Calculated properties

At the DFT-PBEsol level, Sc at the Σ11 (113)[1-10] symmetric tilt grain boundary in fcc Ir (one solute atom per 0.86 nm²) (remark: the same calculation in r2SCAN missed its lab check) shows a solute segregation energy to the lowest-energy site from a substitutional site in bulk Ir (negative if bound) of -0.30 eV.